Simulation summary

Within r²SCAN+rVV10, a C-on-O substitution (3-fold site) in M-YTaO4 (12.5% C doping) is found to have a total magnetic moment per cell of 2 μB and a maximum local spin moment of 1.041 μB. Within r2SCAN, Re substituting for In (site 2 of 2) in ε-InSe (P-6m2) (1 in 16) (remark: doubtful) is found to have a total magnetic moment per cell of 0.000 μB and a maximum local spin moment of 0.000 μB. A Ge-on-P substitution in chalcopyrite MgSiP2 (I-42d, no. 122) (substitution level 1/20) was studied in r²SCAN+D3(BJ)-ATM, where its total magnetic moment per cell equals 1 μB and its maximum local spin moment equals 0.251 μB. Within optPBE-vdW, an I-on-Se substitution (6-fold site) in CsGaSe2 (C2, no. 5) (substitution level 1/16) is found to have a total magnetic moment per cell of 1.001 μB and a maximum local spin moment of 0.252 μB. Within PBEsol, Ge substituting for In (site 1 of 2) in MgIn2Se4 (I-4) (1 in 10) (remark: doubtful: the moment doesn't fit the electron count, so bands are partly filled on this k-mesh) is found to have a total magnetic moment per cell of 0.750 μB and a maximum local spin moment of 0.123 μB. A S-on-F substitution (site 1 of 2) in Rb3SbF6 (R3, no. 146) (substitution level 1/24) was studied in r2SCAN, where its total magnetic moment per cell equals 1 μB and its maximum local spin moment equals 0.257 μB. Within rVV10, Mg substituting for Al in AlSBr (C2/m) (1 in 12) is found to have a total magnetic moment per cell of 1 μB and a maximum local spin moment of 0.391 μB. A neutral vacancy on the F sublattice (2-fold site) in Ag3CuF8 (R-3m, no. 166) (24-atom simulation cell) was studied in r2SCAN (remark: doubtful: the moment doesn't fit the electron count, so bands are partly filled on this k-mesh), where its total magnetic moment per cell equals 0.895 μB and its maximum local spin moment equals 1.076 μB. Fe substituting for Mg in MgTi2O4 (I41/amd) (1 in 4) was studied in HSE06, where its total magnetic moment per cell equals 3.999 μB and its maximum local spin moment equals 3.515 μB. Within TM, neutral H at an interstitial site in Zn2PBr (I-42d, no. 122) (32-atom simulation cell) is found to have a total magnetic moment per cell of 1 μB and a maximum local spin moment of 0.199 μB. P substituting for Se in MnHgC4N4Se4 (P1) (1 in 8) was studied in AK13 (remark: doubtful: the run may have ended in a false, metastable or unconverged electronic or spin state), where its total magnetic moment per cell equals 11 μB. Within HSE06, a Zr-on-Zn substitution (site 3 of 3) in 6H-ZnS (substitution level 1/18) (remark: doubtful) is found to have a total magnetic moment per cell of 2 μB and a maximum local spin moment of 1.196 μB.